[rev-vdW-DF2 with HSE06 band edges] zinc-blende ZnSe in F-43m, No. 216, point defect Ru_{i}, with the pure elements as reservoirs (remark: a lower state may be missing; not checked against measurements): formation energy with Fermi level in mid gap = 3.54 eV, most stable charge with Fermi level in mid gap = 1 e
[rev-vdW-DF2 with HSE06 band edges] tetragonal barium metatitanate, point defect P_{i}, with the pure elements as reservoirs (remark: the perfect host is probably unstable at 0 K; a lower state may be missing; an unsure finite-size correction; not checked against measurements): formation energy with Fermi level in mid gap = 0.98 eV, most stable charge with Fermi level in mid gap = 5 e
[HSE06] cubic SrTiO3 in Pm-3m, Ga on Ti's site, with the pure elements as reservoirs (remark: a hybrid suits this metal reservoir poorly; not checked against measurements): formation energy with Fermi level in mid gap = 5.09 eV, most stable charge with Fermi level in mid gap = -1 e, formation energy with Fermi level at valence band top (charge -1) = 6.75 eV
[HSE06] alpha-As2Te3 in C2/m, interstitial C, with the pure elements as reservoirs (remark: a lower state may be missing; not checked against measurements): formation energy with Fermi level in mid gap = 3.55 eV, most stable charge with Fermi level in mid gap = 1 e, formation energy with Fermi level at valence band top (charge +4) = 2.55 eV, formation energy with Fermi level at valence band top (charge +2) = 2.93 eV, formation energy with Fermi level at valence band top (charge +1) = 3.17 eV, formation energy with Fermi level at valence band top (charge 0) = 3.66 eV